Simulation summary

* SrYCu2 in P4/mmm: r²SCAN electron occupation of the 4d subshell per yttrium atom 2.5, Y 4d-band center vs. E_F (occupied states) -1.93 eV, electron occupation of the 3d subshell per copper atom 9.8, Cu 3d-band center vs. E_F (occupied states) -3.02 eV
* C32H36N8O2Tl2 in P-1: r2SCAN+rVV10 electron occupation of the 6s subshell per thallium atom 1.2, thallium 6s band centre (filled states only, valence band top at zero) -4.49 eV, electron occupation of the 6p subshell per thallium atom 0.9, thallium 6p band centre (filled states only, valence band top at zero) -2.29 eV, electron occupation of the 2p subshell per carbon atom 2.9, carbon 2p band centre (filled states only, valence band top at zero) -3.82 eV
* C14H10F4I2N6 in P21/c: r2SCAN+rVV10 electron occupation of the 5p subshell per iodine atom 4.8, iodine 5p band centre (filled states only, valence band top at zero) -1.98 eV, electron occupation of the 2p subshell per fluorine atom 5.2, fluorine 2p band centre (filled states only, valence band top at zero) -6.63 eV
* Ni2Cu3Al3 in P-1: r²SCAN electron occupation of the 3d subshell per nickel atom 9.0, Ni 3d-band center vs. E_F (occupied states) -2.12 eV, electron occupation of the 3d subshell per copper atom 9.7, Cu 3d-band center vs. E_F (occupied states) -3.70 eV, electron occupation of the 3p subshell per aluminum atom 2.6, Al 3p-band center vs. E_F (occupied states) -4.36 eV
* tetragonal Se8Ta2Te in #97: r2SCAN+rVV10 electron occupation of the 5d subshell per tantalum atom 3.9, electron occupation of the 5s subshell per tellurium atom 1.9, Te 5s-band center vs. E_F (occupied states) -11.07 eV, electron occupation of the 5p subshell per tellurium atom 4.1, Te 5p-band center vs. E_F (occupied states) -2.55 eV, electron occupation of the 4p subshell per selenium atom 4.2
* CaPtTeO6 in P-31c: r²SCAN electron occupation of the 2p subshell per oxygen atom 5.0, oxygen 2p band centre (filled states only, valence band top at zero) -3.27 eV
* monoclinic HfNiSi2Zr in #12: r²SCAN electron occupation of the 5d subshell per hafnium atom 3.2, Hf 5d-band center vs. E_F (occupied states) -2.32 eV, electron occupation of the 4d subshell per zirconium atom 3.2, Zr 4d-band center vs. E_F (occupied states) -2.68 eV, electron occupation of the 3d subshell per nickel atom 8.9, Ni 3d-band center vs. E_F (occupied states) -2.57 eV
* orthorhombic CuPd6Zn5 in #65: r²SCAN electron occupation of the 4d subshell per palladium atom 9.6, Pd 4d-band center vs. E_F (occupied states) -3.23 eV, electron occupation of the 3d subshell per copper atom 9.8, Cu 3d-band center vs. E_F (occupied states) -2.40 eV, electron occupation of the 3d subshell per zinc atom 10, Zn 3d-band center vs. E_F (occupied states) -7.42 eV
* cubic AgAuCaLa in #216: r²SCAN electron occupation of the 5d subshell per gold atom 9.7, Au 5d-band center vs. E_F (occupied states) -4.73 eV
* tetragonal Se4TeZn5 in #119: r²SCAN electron occupation of the 3d subshell per zinc atom 10, zinc 3d band centre (filled states only, valence band top at zero) -6.70 eV, electron occupation of the 5s subshell per tellurium atom 1.9, tellurium 5s band centre (filled states only, valence band top at zero) -10.97 eV, electron occupation of the 5p subshell per tellurium atom 5.1, tellurium 5p band centre (filled states only, valence band top at zero) -2.19 eV
* tetragonal Hf2MnSb5Zr8 in #97: r²SCAN electron occupation of the 5d subshell per hafnium atom 3.2, Hf 5d-band center vs. E_F (occupied states) -1.95 eV, electron occupation of the 4d subshell per zirconium atom 3.2, Zr 4d-band center vs. E_F (occupied states) -1.74 eV, electron occupation of the 3d subshell per manganese atom 5.5, Mn 3d-band center vs. E_F (occupied states) -2.86 eV
* Fe6AlGe in P4/mmm: r²SCAN electron occupation of the 4p subshell per germanium atom 3.4, Ge 4p-band center vs. E_F (occupied states) -4.60 eV
* monoclinic B5H2LiO9 in #14: r²SCAN electron occupation of the 1s subshell per hydrogen atom 0.4, hydrogen 1s band centre (filled states only, valence band top at zero) -6.37 eV, electron occupation of the 2p subshell per boron atom 1.1, boron 2p band centre (filled states only, valence band top at zero) -4.57 eV, electron occupation of the 2p subshell per oxygen atom 4.9, oxygen 2p band centre (filled states only, valence band top at zero) -2.85 eV
* orthorhombic C9H11ClCuN6 in #31: r2SCAN+rVV10 electron occupation of the 3d subshell per copper atom 9.3, copper 3d band centre (filled states only, valence band top at zero) -2.16 eV, electron occupation of the 2p subshell per carbon atom 2.7, carbon 2p band centre (filled states only, valence band top at zero) -5.31 eV, electron occupation of the 2p subshell per nitrogen atom 3.6, nitrogen 2p band centre (filled states only, valence band top at zero) -5.44 eV
* monoclinic As2FrNbO8 in #12: r²SCAN electron occupation of the 4d subshell per niobium atom 2.5, niobium 4d band centre (filled states only, valence band top at zero) -4.09 eV, electron occupation of the 4s subshell per arsenic atom 0.5, arsenic 4s band centre (filled states only, valence band top at zero) -8.40 eV, electron occupation of the 4p subshell per arsenic atom 1.2, arsenic 4p band centre (filled states only, valence band top at zero) -4.46 eV
* C2H20CdN6O12S2 in P-1: r2SCAN+rVV10 electron occupation of the 4d subshell per cadmium atom 10, cadmium 4d band centre (filled states only, valence band top at zero) -5.95 eV, electron occupation of the 2p subshell per carbon atom 1.8, carbon 2p band centre (filled states only, valence band top at zero) -6.01 eV, electron occupation of the 2p subshell per oxygen atom 5.0, oxygen 2p band centre (filled states only, valence band top at zero) -3.14 eV
* triclinic C17H8AgF3N2O3S in #2: r2SCAN+rVV10 electron occupation of the 2p subshell per nitrogen atom 3.6, nitrogen 2p band centre (filled states only, valence band top at zero) -4.55 eV, electron occupation of the 1s subshell per hydrogen atom 0.7, hydrogen 1s band centre (filled states only, valence band top at zero) -5.94 eV, electron occupation of the 3p subshell per sulfur atom 1.4, sulfur 3p band centre (filled states only, valence band top at zero) -6.69 eV
* CoCrN2 in R3m: r²SCAN electron occupation of the 3d subshell per cobalt atom 7.4, Co 3d-band center vs. E_F (occupied states) -2.56 eV, electron occupation of the 3d subshell per chromium atom 4.4, Cr 3d-band center vs. E_F (occupied states) -3.07 eV, electron occupation of the 2p subshell per nitrogen atom 4.2, N 2p-band center vs. E_F (occupied states) -5.04 eV
* monoclinic Cs2O12SnW3 in #5: r²SCAN electron occupation of the 5p subshell per cesium atom 6.0, cesium 5p band centre (filled states only, valence band top at zero) -6.04 eV, electron occupation of the 5s subshell per tin atom 0.6, tin 5s band centre (filled states only, valence band top at zero) -6.40 eV, electron occupation of the 5p subshell per tin atom 0.8, tin 5p band centre (filled states only, valence band top at zero) -3.85 eV
* orthorhombic MnZn5 in #38: r²SCAN electron occupation of the 3d subshell per manganese atom 5.8, Mn 3d-band center vs. E_F (occupied states) -3.07 eV, electron occupation of the 3d subshell per zinc atom 10, Zn 3d-band center vs. E_F (occupied states) -7.97 eV
* chalcopyrite ZnSnN2 in I-42d: r²SCAN electron occupation of the 2p subshell per nitrogen atom 4.5, nitrogen 2p band centre (filled states only, valence band top at zero) -2.93 eV
* inverse perovskite InLa3N: r2SCAN+rVV10 electron occupation of the 5p subshell per indium atom 2.3, In 5p-band center vs. E_F (occupied states) -1.13 eV, electron occupation of the 2p subshell per nitrogen atom 3.9, N 2p-band center vs. E_F (occupied states) -3.01 eV
* C14H9O10S2Yb in P-1: r2SCAN+rVV10 electron occupation of the 2p subshell per carbon atom 2.8, carbon 2p band centre (filled states only, valence band top at zero) -4.66 eV, electron occupation of the 2p subshell per oxygen atom 4.8, oxygen 2p band centre (filled states only, valence band top at zero) -3.14 eV, electron occupation of the 3p subshell per sulfur atom 1.5, sulfur 3p band centre (filled states only, valence band top at zero) -6.90 eV
* monoclinic Au2Pd8Te in #12: r²SCAN electron occupation of the 5p subshell per tellurium atom 3.7, Te 5p-band center vs. E_F (occupied states) -5.52 eV